Calculated properties

Crystal  Space group  Functional  Remark  Result
Cs$_{2}$PbO$_{3}$  Cmcm  r²SCAN  -  convex hull distance ΔE$_{hull}$ 0.0 meV per atom; E$_{coh}$ per atom 3.47 eV/atom; theoretical density 6.37 g/cm3; ΔH$_{f}$ (incl. SOC) -1.320 eV/atom
K$_{2}$Pt(H$_{2}$O$_{2}$)(CN)$_{4}$  C2/c  r²SCAN  -  conduction-band density-of-states effective mass 1.6 mₑ; conduction-band effective DOS at 300 K 4.9e+19 cm⁻³; energy separation to the next conduction band 2.31 eV; m$_{h}$ 0.53 mₑ; valence-band density-of-states effective mass 4.3 mₑ; N$_{V}$ (300 K) 2.3e+20 cm⁻³
C11H10ClCuN3O2  P-1  r²SCAN+rVV10  -  magnetisation μ$_{0M}$ 0.042 T
Li$_{2}$Cd$_{2}$TeO$_{6}$  C2/m  r²SCAN  -  conduction-band density-of-states effective mass 0.39 mₑ; conduction-band effective DOS at 300 K 6.1e+18 cm⁻³; energy separation to the next conduction band 3.32 eV; m$_{h}$ 5.2 mₑ; valence-band density-of-states effective mass 6.2 mₑ; N$_{V}$ (300 K) 3.9e+20 cm⁻³
LaIr2AlB  Cmcm  r²SCAN  -  average interband ε₂ between 800 and 2500 nm 28
monoclinic MnSb2S4  C2/m  r²SCAN+rVV10  -  Mn 3d PDOS per atom integrated over occupied states 5.3; occupied Mn 3d band center relative to the valence band maximum -2.98 eV; Sb 5s PDOS per atom integrated over occupied states 1.9; occupied Sb 5s band center relative to the valence band maximum -8.74 eV; Sb 5p PDOS per atom integrated over occupied states 2.4; S 3p PDOS per atom integrated over occupied states 4.7
YPdPtIn  P-3m1  r²SCAN  -  CIELAB lightness 74; redness (a*) 3; CIE 1976 b* coordinate 6; metric chroma C*$_{ab}$ 7
Mg$_{5}$Cu$_{3}$  P4/mmm  r²SCAN  -  DOS(E$_{F}$) 0.27 per eV per atom
Cu$_{2}$GaSe$_{3}$  Imm2  r²SCAN  -  compression modulus 71 GPa
NaSnS2  R-3m  r²SCAN  metallic, and in good metals electrons carry most of the heat  Pugh's ratio B/G 1.78; longitudinal wave velocity 4.58 km/s; transverse sound velocity 2.59 km/s; mean acoustic wave velocity 2.88 km/s; Θ$_{D}$ 307 K; theoretical minimum κ$_{L}$ 0.69 W m-1 K-1
ZrMoO5  C2/c  r²SCAN  -  Zr 4d PDOS per atom integrated over occupied states 1.7; occupied Zr 4d band center relative to the valence band maximum -3.21 eV; Mo 4d PDOS per atom integrated over occupied states 3.4; occupied Mo 4d band center relative to the valence band maximum -5.08 eV; O 2p PDOS per atom integrated over occupied states 4.8; occupied O 2p band center relative to the valence band maximum -2.99 eV
Sr$_{4}$Pd$_{3}$Cu  Pmm2  r²SCAN  -  principal EFG component V$_{zz}$ at the Cu site 4.43 ×10²¹ V/m²; Cu quadrupolar asymmetry parameter η$_{Q}$ 0.75; magnitude of e²qQ/h at the Cu site 23.5 MHz; Cu NQR frequency ν$_{NQR}$ (highest line) 12.8 MHz
Ba$_{2}$CoCuN  P4/mmm  r²SCAN  -  average net Bader charge per Ba atom 1.15 e; average net Bader charge per Co atom 0.12 e; average net Bader charge per Cu atom -0.92 e; average net Bader charge per N atom -1.50 e
Sr$_{2}$Ga$_{3}$Si  Fmmm  r²SCAN  -  G 46.6 GPa; Young modulus 108 GPa; Poisson ratio (ν) 0.16; theoretical density 4.61 g/cm3; K 51.6 GPa; universal anisotropy index (5G_V/G$_{R}$ + K$_{V}$/K$_{R}$ − 6) 0.47
WGa4  Im-3m  r²SCAN  -  mean atomic volume 20 Å³/atom
Hf$_{2}$Pt$_{3}$  Cmcm  r²SCAN  -  Hf–Pt nearest-neighbor distance 2.73 Å